First-principles data

In3AlAsSb3 (space group P3m1), Si substituting for As, 1 in 4 / MACE-MPA-0 (machine-learned potential) / substitution energy E_sub: 1.23 eV
Sr2Au4InSn3 (space group P-4m2), Al_In, 1 in 4 / HSE06 hybrid DFT / substitution energy E_sub: -0.11 eV
6R-TaSe2 (space group R3m), Bi_Se (site 1 of 4), 1 in 16 / rev-vdW-DF2 (remark: doubtful: it includes the strain energy of another functional's geometry) / substitution energy E_sub: 1.86 eV
Rh3AuZn4 (space group Pmmm), Ag_Au, 1 in 4 / r2SCAN+rVV10 / substitution energy E_sub: 0.35 eV
Sr2Ni2As2N (space group C2/m), Sn substituting for As, 1 in 8 / rev-vdW-DF2 (remark: doubtful: it includes the strain energy of another functional's geometry) / substitution energy E_sub: 0.85 eV
Ir7Al (space group Fm-3m), Zn_Al, 1 in 4 / PBEsol+SOC / substitution energy E_sub: 1.47 eV
MoAl5 (space group R-3c), Cd_Mo, 1 in 8 / OFR2 (remark: doubtful: it includes the strain energy of another functional's geometry) / substitution energy E_sub: 3.35 eV
La3GaO (space group R-3m), N_O, 1 in 7 / GGA-PBEsol / substitution energy E_sub: 2.67 eV
L12 VCo3, Pb_V, 1 in 8 / optB88-vdW (remark: doubtful: it includes the strain energy of another functional's geometry) / substitution energy E_sub: 3.03 eV
Ag3PS4 (space group Pmn21), Cr_Ag (site 1 of 2), 1 in 12 / r2SCAN meta-GGA / substitution energy E_sub: -0.06 eV
Y2RuFeSi2 (space group P-4m2), Ge_Si, 1 in 8 / HSE06 hybrid DFT / substitution energy E_sub: 0.36 eV
TaPd9Ga2 (space group P4/mmm), Al_Ga, 1 in 8 / SevenNet-l3i5 (machine-learned potential) / substitution energy E_sub: -0.61 eV
double perovskite Sr2IrCuO6, Mn_Cu, 1 in 5 / r2SCAN meta-GGA (remark: not the ground state) / substitution energy E_sub: -3.87 eV
BiTaO4 (space group P-1), Ru substituting for Ta (site 1 of 2), 1 in 4 / DFT-LDA (remark: doubtful: it includes the strain energy of another functional's geometry) / substitution energy E_sub: 7.43 eV
α-TiCr2, La_Ti, 1 in 8 / HSE06 hybrid DFT / substitution energy E_sub: 4.50 eV
skippenite (Bi2Se2Te), Ru_Bi, 1 in 14 / r2SCAN+rVV10 / substitution energy E_sub: 1.39 eV
ZrTiMoCu (space group F-43m), Cr_Ti, 1 in 8 / MACE-MPA-0 (machine-learned potential) / substitution energy E_sub: 1.13 eV
VPt7Ge2 (space group I4/mmm), Ti_V, 1 in 5 / SevenNet-l3i5 (machine-learned potential) / substitution energy E_sub: -1.71 eV
Mg2Pt3Al (space group Cmmm), Cu_Mg (site 3 of 3), 1 in 12 / GGA-PBEsol / substitution energy E_sub: 1.00 eV
Ca2Ir3O8 (space group R-3m), Ag substituting for Ca, 1 in 4 / MACE-MPA-0 (machine-learned potential) / substitution energy E_sub: 6.06 eV
Hf2CoCu3Al2 (space group P3m1), Cd substituting for Cu (next to 3 Al, 3 Co, 1 Cu and 4 Hf), 1 in 12 / rev-vdW-DF2 (remark: doubtful: it includes the strain energy of another functional's geometry) / substitution energy E_sub: 1.18 eV
Ga2S2Te (space group I41md), Bi substituting for Te, 1 in 8 / BEEF-vdW (remark: doubtful: it includes the strain energy of another functional's geometry) / substitution energy E_sub: 1.12 eV
L12 TaRh3 (space group Pm-3m), vanadium atom occupying a Ta lattice site, 1 in 8 / HSE06 hybrid DFT (remark: doubtful: it includes the strain energy of another functional's geometry) / substitution energy E_sub: 1.33 eV
Hf4TaSe10 (space group P-1), La_Hf (site 1 of 2), 1 in 8 / r2SCAN+D3(BJ) / substitution energy E_sub: -0.26 eV